r2SCAN+rVV10 gives Cu_4 cluster on Si(100)-(2×1) with Cl on both dimer atoms, one apiece (remark: this method missed its lab check; reactions weren't searched for, so a lower one may exist) an energy difference E(surface bonds broken) − E(lowest intact form) of -2.30 eV.
r2SCAN+rVV10 predicts that Mo 5-atom cluster on α-cristobalite SiO2(101) with 4.9 F per square nanometre (remark: this method missed its lab check; reactions weren't searched for, so a lower one may exist) has an energy difference E(surface bonds broken) − E(lowest intact form) of -0.79 eV.